DFT results

Crystal & Symmetry & Functional & Result \\
\hline
C7H13NO2S2 & P21 & r2SCAN+rVV10 shifted to the HSE06 gap & n$_∞$ 1.72; high-frequency dielectric constant 2.97; real refractive index (589 nm) 1.74; long-wavelength birefringence 0.079; optical birefringence at 589 nm 0.083; ν$_d$ 50 \\
C$_{18}$H$_{12}$N$_2$S$_2$ & C2, no. 5 & r2SCAN+rVV10 shifted to the HSE06 gap & n$_∞$ 1.90; high-frequency dielectric constant 3.59; real refractive index (589 nm) 1.97; long-wavelength birefringence 0.162; optical birefringence at 589 nm 0.166; ν$_d$ 16 \\
RbTlPbO$_3$ (rubidium thallium lead oxide) & P2$_1$/m, no. 11 & r2SCAN shifted to the HSE06 gap & n$_∞$ 2.10; high-frequency dielectric constant 4.42; real refractive index (589 nm) 2.25; long-wavelength birefringence 0.253; optical birefringence at 589 nm 0.291; absorption threshold for vertical transitions at α = 1 μm⁻¹ 2.58 eV \\
CsGaAsH & P3m1 & r2SCAN+rVV10 shifted to the HSE06 gap & n$_∞$ 2.64; high-frequency dielectric constant 6.99; real refractive index (589 nm) 3.12; long-wavelength birefringence 0.431; optical birefringence at 589 nm 0.829; absorption threshold for vertical transitions at α = 1 μm⁻¹ 1.75 eV \\
AmFeO$_6$Te & P-31c, no. 163 & r2SCAN+U shifted to the HSE06 gap & n$_∞$ 2.00; high-frequency dielectric constant 3.98; real refractive index (589 nm) 2.07; long-wavelength birefringence 0.024; optical birefringence at 589 nm 0.022; ν$_d$ 13 \\
C$_{14}$H$_{14}$CdN$_4$S$_2$ & P2$_1$/c, no. 14 & r2SCAN+rVV10 shifted to the HSE06 gap & n$_∞$ 1.80; high-frequency dielectric constant 3.23; real refractive index (589 nm) 1.85; long-wavelength birefringence 0.291; optical birefringence at 589 nm 0.321; ν$_d$ 23 \\
Hg2GeS & R3m & r2SCAN+rVV10 shifted to the HSE06 gap & n$_∞$ 3.87; high-frequency dielectric constant 15.0; real refractive index (589 nm) 4.57; long-wavelength birefringence 0.293; optical birefringence at 589 nm 0.249; absorption threshold for vertical transitions at α = 1 μm⁻¹ 1.13 eV \\
USn$_2$Se$_4$ (uranium tin selenide) & Pbam, no. 55 & r2SCAN+rVV10 shifted to the HSE06 gap & n$_∞$ 2.86; high-frequency dielectric constant 8.17; real refractive index (589 nm) 3.25; long-wavelength birefringence 0.191; optical birefringence at 589 nm 0.403; absorption threshold for vertical transitions at α = 1 μm⁻¹ 1.77 eV \\
C$_5$H$_4$Cl$_2$Cu$_3$N$_3$ & P2$_1$/m, no. 11 & r2SCAN+rVV10 shifted to the HSE06 gap & n$_∞$ 2.02; high-frequency dielectric constant 4.06; real refractive index (589 nm) 2.16; long-wavelength birefringence 0.390; optical birefringence at 589 nm 0.528; absorption threshold for vertical transitions at α = 1 μm⁻¹ 2.21 eV \\
Na2YScS4 & P2/m & r2SCAN shifted to the HSE06 gap & n$_∞$ 2.26; high-frequency dielectric constant 5.13; real refractive index (589 nm) 2.39; long-wavelength birefringence 0.133; optical birefringence at 589 nm 0.172; ν$_d$ 13 \\
C$_{16}$H$_{12}$O$_5$Zn & P2/c, no. 13 & r2SCAN+rVV10 shifted to the HSE06 gap & n$_∞$ 1.96; high-frequency dielectric constant 3.82; real refractive index (589 nm) 2.17; long-wavelength birefringence 0.651; optical birefringence at 589 nm 1.005; absorption threshold for vertical transitions at α = 1 μm⁻¹ 2.75 eV \\
Ag2MgSiSe4 & I-42m & r2SCAN+rVV10 shifted to the HSE06 gap & n$_∞$ 2.47; high-frequency dielectric constant 6.10; real refractive index (589 nm) 2.70; long-wavelength birefringence 0.107; optical birefringence at 589 nm 0.121; absorption threshold for vertical transitions at α = 1 μm⁻¹ 1.90 eV \\
As$_2$Ge$_2$Te$_5$ & P-3m1, no. 164 & r2SCAN+rVV10 shifted to the HSE06 gap & n$_∞$ 7.92; high-frequency dielectric constant 62.8; real refractive index (589 nm) 4.57; long-wavelength birefringence 0.734; optical birefringence at 589 nm 0.288; absorption threshold for vertical transitions at α = 1 μm⁻¹ 0.62 eV \\
As$_2$BaIn$_2$O$_7$ & R32, no. 155 & r2SCAN shifted to the HSE06 gap & n$_∞$ 1.75; high-frequency dielectric constant 3.06; real refractive index (589 nm) 1.79; long-wavelength birefringence 0.052; optical birefringence at 589 nm 0.060; ν$_d$ 27 \\
C12H12AgN3O3S & No. 2 & r2SCAN+rVV10 shifted to the HSE06 gap & n$_∞$ 1.79; high-frequency dielectric constant 3.21; real refractive index (589 nm) 1.83; long-wavelength birefringence 0.141; optical birefringence at 589 nm 0.156; ν$_d$ 27 \\
CsK$_2$F$_3$ (cesium potassium fluoride) & P-3m1, no. 164 & r2SCAN shifted to the HSE06 gap & n$_∞$ 1.45; high-frequency dielectric constant 2.11; real refractive index (589 nm) 1.46; long-wavelength birefringence 0.005; optical birefringence at 589 nm 0.005; ν$_d$ 86 \\